Computed values

## amorphous form of InGaZnO4, O atom (bonded to 1 In, 1 Ga and 2 Zn; 3.16 Å from the defect) at interstitial H (charge +1; as a hydroxyl; nearest metals Ga at 2.4 Å, Ga at 2.5 Å, Zn at 2.7 Å, Ga at 3.0 Å and Ga at 3.1 Å)
r²SCAN results
remark: such values missed their lab check; a learned potential made the glass
NQCC C_Q for ¹⁷O: 2.74 MHz
η (EFG): 0.07